Calculated properties

LuCuS2 (space group P3m1), holes | r2SCAN+SOC | S at carrier concentration 1e+18 cm⁻³ and T = 900 K 720 μV/K | S at carrier concentration 1e+19 cm⁻³ and T = 900 K 522 μV/K | S at carrier concentration 1e+20 cm⁻³ and T = 900 K 329 μV/K | S at carrier concentration 1e+21 cm⁻³ and T = 900 K 160 μV/K
YNbRh2Sb2 (space group Pmn2_1), CB electrons | HSE06+SOC | S at carrier concentration 1e+18 cm⁻³ and T = 900 K -633 μV/K | S at carrier concentration 1e+19 cm⁻³ and T = 900 K -498 μV/K | S at carrier concentration 1e+20 cm⁻³ and T = 900 K -307 μV/K | S at carrier concentration 1e+21 cm⁻³ and T = 900 K -148 μV/K
Sn2P2S6 (space group R-3), CB electrons | HSE06+SOC | S at carrier concentration 1e+18 cm⁻³ and T = 900 K -730 μV/K | S at carrier concentration 1e+19 cm⁻³ and T = 900 K -532 μV/K | S at carrier concentration 1e+20 cm⁻³ and T = 900 K -333 μV/K | S at carrier concentration 1e+21 cm⁻³ and T = 900 K -134 μV/K
Cs2SnI6 (space group Fm-3m), CB electrons | r2SCAN+SOC (remark: The undoped crystal's own electrons and holes change the coefficient by 10 μV/K or more up to 10¹⁸ per cm³ at 300 K, up to 10¹⁹ at 600 K and up to 10¹⁹ at 900 K, and the second set's often at heavier doping and lower temperature too. Those values hang on the gap, and on giving electrons and holes the same relaxation time. r2SCAN usually makes a gap too narrow. HSE06 gives these bands a gap of 0.64 eV) | S at carrier concentration 1e+18 cm⁻³ and T = 900 K -100 μV/K | S at carrier concentration 1e+19 cm⁻³ and T = 900 K -124 μV/K | S at carrier concentration 1e+20 cm⁻³ and T = 900 K -117 μV/K
InGa2AlS6 (space group C2/c), electrons | r2SCAN+SOC | S at carrier concentration 1e+18 cm⁻³ and T = 900 K -588 μV/K | S at carrier concentration 1e+19 cm⁻³ and T = 900 K -393 μV/K | S at carrier concentration 1e+20 cm⁻³ and T = 900 K -219 μV/K | S at carrier concentration 1e+21 cm⁻³ and T = 900 K -78 μV/K
Ba(N3)2 (space group P2_1/m), CB electrons | r2SCAN+SOC | S at carrier concentration 1e+18 cm⁻³ and T = 900 K -685 μV/K | S at carrier concentration 1e+19 cm⁻³ and T = 900 K -487 μV/K | S at carrier concentration 1e+20 cm⁻³ and T = 900 K -291 μV/K | S at carrier concentration 1e+21 cm⁻³ and T = 900 K -121 μV/K
Al(TeO3)F (space group P2_1/c), holes | HSE06+SOC | S at carrier concentration 1e+18 cm⁻³ and T = 900 K 772 μV/K | S at carrier concentration 1e+19 cm⁻³ and T = 900 K 574 μV/K | S at carrier concentration 1e+20 cm⁻³ and T = 900 K 376 μV/K | S at carrier concentration 1e+21 cm⁻³ and T = 900 K 187 μV/K
CuInTeS (space group Cc), CB electrons | r2SCAN+SOC (remark: The undoped crystal's own electrons and holes change the coefficient by 10 μV/K or more up to 10¹⁸ per cm³ at 600 K and up to 10¹⁸ at 900 K, and the second set's often at heavier doping and lower temperature too. Those values hang on the gap, and on giving electrons and holes the same relaxation time. r2SCAN usually makes a gap too narrow. HSE06 gives these bands a gap of 1.00 eV) | S at carrier concentration 1e+18 cm⁻³ and T = 900 K -204 μV/K | S at carrier concentration 1e+19 cm⁻³ and T = 900 K -179 μV/K | S at carrier concentration 1e+20 cm⁻³ and T = 900 K -106 μV/K
Hf3TiO8 (space group I-42m), electrons | HSE06+SOC | S at carrier concentration 1e+18 cm⁻³ and T = 900 K -804 μV/K | S at carrier concentration 1e+19 cm⁻³ and T = 900 K -606 μV/K | S at carrier concentration 1e+20 cm⁻³ and T = 900 K -408 μV/K | S at carrier concentration 1e+21 cm⁻³ and T = 900 K -213 μV/K
Sr2Bi (space group I4/mmm), CB electrons | HSE06+SOC | S at carrier concentration 1e+18 cm⁻³ and T = 900 K -26 μV/K | S at carrier concentration 1e+19 cm⁻³ and T = 900 K -28 μV/K | S at carrier concentration 1e+20 cm⁻³ and T = 900 K -39 μV/K | S at carrier concentration 1e+21 cm⁻³ and T = 900 K -72 μV/K
Rb2PtF6 (space group P-3m1), holes | r2SCAN+SOC (remark: The holes are so heavy that they may hop rather than move in bands, which the calculation assumes) | S at carrier concentration 1e+18 cm⁻³ and T = 900 K 831 μV/K | S at carrier concentration 1e+19 cm⁻³ and T = 900 K 633 μV/K | S at carrier concentration 1e+20 cm⁻³ and T = 900 K 434 μV/K | S at carrier concentration 1e+21 cm⁻³ and T = 900 K 230 μV/K
half-Heusler ThNiSn, CB electrons | HSE06+SOC | S at carrier concentration 1e+18 cm⁻³ and T = 900 K -32 μV/K | S at carrier concentration 1e+19 cm⁻³ and T = 900 K -62 μV/K | S at carrier concentration 1e+20 cm⁻³ and T = 900 K -207 μV/K | S at carrier concentration 1e+21 cm⁻³ and T = 900 K -112 μV/K
ordered Hg0.5Cd0.5Te (space group P3m1), CB electrons | HSE06+SOC | S at carrier concentration 1e+18 cm⁻³ and T = 900 K -188 μV/K | S at carrier concentration 1e+19 cm⁻³ and T = 900 K -117 μV/K
NaCaSiO3(OH) (space group P2_1), CB electrons | r2SCAN+SOC | S at carrier concentration 1e+18 cm⁻³ and T = 900 K -541 μV/K | S at carrier concentration 1e+19 cm⁻³ and T = 900 K -344 μV/K | S at carrier concentration 1e+20 cm⁻³ and T = 900 K -161 μV/K
YSc3(BO3)4 (space group P-1), CB electrons | HSE06+SOC | S at carrier concentration 1e+18 cm⁻³ and T = 900 K -764 μV/K | S at carrier concentration 1e+19 cm⁻³ and T = 900 K -566 μV/K | S at carrier concentration 1e+20 cm⁻³ and T = 900 K -369 μV/K | S at carrier concentration 1e+21 cm⁻³ and T = 900 K -183 μV/K
AgPSe3F6 (space group C2/m), CB electrons | HSE06+SOC | S at carrier concentration 1e+18 cm⁻³ and T = 900 K -737 μV/K | S at carrier concentration 1e+19 cm⁻³ and T = 900 K -538 μV/K | S at carrier concentration 1e+20 cm⁻³ and T = 900 K -341 μV/K | S at carrier concentration 1e+21 cm⁻³ and T = 900 K -154 μV/K